At the r2SCAN level, CaPtGe2(1 0 0) surface (Immm, no. 71) shows a work function of 4.04 eV.
At the r2SCAN level, SmPt2Si2(1 1 1) surface (P4/nmm, no. 129) shows a work function of 4.20 eV.
According to r2SCAN, BaAg2In5(1 0 0) surface (Immm, no. 71) has a work function of 3.85 eV.
At the r2SCAN level, the (10-12) surface of hexagonal MnNiGa (P63/mmc) shows a work function of 4.52 eV.